Calculated properties

Compound; Space group; Theory; Depth of the Ce³⁺ 5d level below the conduction band minimum [eV]
vaterite LuBO3; C2/c; PBEsol, at the excited state's structure; 1.31